Computed values

alpha-Al2O3 (R-3c), C on Al's site next to Y on Al's site, charge +1 by r²SCAN (remark: such values missed their lab check) => initial-state ΔE$_{B}$(O 1s), defective minus perfect crystal, for a single atom 2.9 Å from the defect centre (lower signed value of 2 site types there) -0.07 eV, O 1s BE(defective) − BE(pristine), initial state only, single atom, higher-valued of 2 kinds of site at 2.9 Å from the defect centre 0.25 eV, ΔE$_{B}$(O 1s) w.r.t. perfect bulk (initial-state approx., 1 atom, 3.1 Å from defect center) 0.52 eV, ΔE$_{B}$(O 1s) w.r.t. perfect bulk (initial-state approx., 1 atom, 3.2 Å from defect center) -1.04 eV, ΔE$_{B}$(O 1s) w.r.t. perfect bulk (initial-state approx., 1 atom, 3.5 Å from defect center) 0.01 eV, ΔE$_{B}$(O 1s) w.r.t. perfect bulk (initial-state approx., 1 atom, 3.6 Å from defect center) 0.55 eV